PBE+U predicts that monoclinic CrPtBa₃O₆ [C2/c, #15] has an E_form of -2.39 eV atom⁻¹.
vdW-DF-cx gives rhombohedral PbSnSeTe [R3m, #160] (remark: doubtful: it includes the strain energy of another functional's geometry) an E_form of -0.40 eV atom⁻¹.
LDA gives orthorhombic TiZrSr₂O₆ [Amm2, #38] an E_form of -3.61 eV atom⁻¹.
PBE predicts that rhombohedral Mn₁₂Re₁₂W₅ [R3m, #160] has an E_form of 0.08 eV atom⁻¹.
PBE predicts that Er8FeGe2Sb4 [I-42m] has an E_form of -0.65 eV atom⁻¹.
MACE-MPA-0 (machine-learned potential) predicts that cubic Sn₂PdLi [Fm-3m, #225] has an E_form of -0.39 eV atom⁻¹.
MACE-MPA-0 (machine-learned potential) predicts that orthorhombic CoMn₇ [Cmmm, #65] has an E_form of -0.01 eV atom⁻¹.
PBE gives tetragonal Pb₂CGe [P-4m2, #115] (remark: doubtful: it includes the strain energy of another functional's geometry) an E_form of 0.98 eV atom⁻¹.
SevenNet-0+D3(BJ) (machine-learned potential) gives 2H-SiC [P6₃mc, #186] (started as wurtzite) an E_form of -0.32 eV atom⁻¹. As measured, SiC (phase not stated) has a formation enthalpy of -65.3 kJ/mol (298 K).
PBE predicts that monoclinic SbNbCl₈ [C2/m, #12] (remark: doubtful: it includes the strain energy of another functional's geometry) has an E_form of -0.96 eV atom⁻¹.
PBEsol predicts that hexagonal Nb₂Hg [P6₃/mmc, #194] has an E_form of 0.17 eV atom⁻¹.
SevenNet-l3i5 (machine-learned potential) predicts that ZnSe [Fm-3m] has an E_form of -0.41 eV atom⁻¹. As measured, ZnSe (F-43m) has a formation enthalpy of -38 kcal/mol, or -0.824 eV/atom (298 K).